Calculations on ordered PbZr$_{0.5}$Ti$_{0.5}$O$_3$ (P4mm) with HSE06 yield a calculated direct gap E$_g$^dir of 3.97 eV, a calculated E$_g$ (with SOC) of 3.19 eV, a crystallographic density D$_x$ of 7.81 g/cm^3 and an energy above the convex hull of competing phases of 29 meV/atom. Calculations on AgBi2S3Cl (P21/m) with HSE06 yield a calculated direct gap E$_g$^dir of 1.96 eV and a calculated E$_g$ (with SOC) of 1.17 eV. With HSE06, we obtain for barium yttrium chloride (BaYCl$_5$) (C2/c) a calculated direct gap E$_g$^dir of 5.45 eV. With HSE06, we obtain for half-Heusler YbPtSb a calculated direct gap E$_g$^dir of 0.19 eV. Calculations on Bi$_2$Ge$_2$O$_7$ (C2/m) with HSE06 yield a calculated direct gap E$_g$^dir of 3.16 eV. Calculations on SbAsTe$_3$ (C2/m) with r²SCAN+rVV10 yield a calculated direct gap E$_g$^dir of 0.78 eV. Calculations on In$_{10}$Si$_2$O$_{19}$ (Pm) with HSE06 yield a calculated direct gap E$_g$^dir of 3.12 eV. Calculations on ternary skutterudite Ge$_3$Ir$_2$S$_3$ (R-3) with HSE06 yield a calculated direct gap E$_g$^dir of 1.87 eV. Calculations on Cs$_{16}$Hg$_7$SnI$_8$Br$_{24}$ (Cm) with HSEsol yield a calculated direct gap E$_g$^dir of 2.77 eV, a calculated E$_g$ (with SOC) of 2.66 eV, a crystallographic density D$_x$ of 4.55 g/cm^3 and an energy above the convex hull of competing phases of 12 meV/atom. With r²SCAN+rVV10, we obtain for Ag$_2$SnTe$_2$Se (Cmc2$_1$) a calculated direct gap E$_g$^dir of 0.19 eV. With HSE06, we obtain for BiAsSe3 (R3m) a calculated direct gap E$_g$^dir of 0.77 eV. Calculations on MgHg2Se3 (Imm2) with HSE06 yield a calculated direct gap E$_g$^dir of 0.97 eV and a calculated E$_g$ (with SOC) of 0.87 eV. With HSE06, we obtain for lead metaarsenite (PbAs$_2$O$_4$) (P2$_1$/c) a calculated direct gap E$_g$^dir of 3.97 eV and a calculated E$_g$ (with SOC) of 3.79 eV. With HSE06, we obtain for silver zinc indium sulfide (AgZnInS$_3$) (Cm) a calculated direct gap E$_g$^dir of 1.55 eV and a calculated E$_g$ (with SOC) of 1.53 eV. Calculations on zinc tungsten oxide (Zn$_2$WO$_4$) (C2/c) with PBE0 yield a calculated direct gap E$_g$^dir of 2.78 eV, a crystallographic density D$_x$ of 6.60 g/cm^3 and an energy above the convex hull of competing phases of 110 meV/atom. Calculations on Li3Ti2V3O10 (P-1) with HSE06 yield a calculated direct gap E$_g$^dir of 2.76 eV and an energy above the convex hull of competing phases of 49 meV/atom. With HSE06, we obtain for Ce3Th4O14 (C2/m) a calculated direct gap E$_g$^dir of 3.48 eV. With HSE06, we obtain for Al2S3 (P-3m1) a calculated direct gap E$_g$^dir of 2.74 eV. In experiments on Al2S3 (α, P61), the band gap is 4.1 eV (300 K). With r²SCAN+rVV10, we obtain for copper manganese telluride (Cu$_2$MnTe$_2$) (P2/c) a calculated direct gap E$_g$^dir of 0.55 eV. With HSE06, we obtain for CuIn$_2$PS$_2$ (I-4m2) a calculated direct gap E$_g$^dir of 0.99 eV and a calculated E$_g$ (with SOC) of 0.98 eV. With HSE06, we obtain for Tl2(IO3)3 (P-1) a calculated direct gap E$_g$^dir of 3.07 eV and a calculated E$_g$ (with SOC) of 2.95 eV. With HSE06, we obtain for sodium bismuth oxide (NaBiO$_2$) (C2/c) a calculated direct gap E$_g$^dir of 1.88 eV and a calculated E$_g$ (with SOC) of 1.94 eV. With HSE06, we obtain for La2Al4O9 (Pbam) a calculated direct gap E$_g$^dir of 5.37 eV, a calculated E$_g$ (with SOC) of 5.32 eV, a crystallographic density D$_x$ of 4.84 g/cm^3 and an energy above the convex hull of competing phases of 102 meV/atom. With r²SCAN0, we obtain for strontium zirconium oxide (Sr$_2$Zr$_7$O$_{16}$) (R-3) a calculated direct gap E$_g$^dir of 7.06 eV, a crystallographic density D$_x$ of 5.66 g/cm^3 and an energy above the convex hull of competing phases of -7 meV/atom.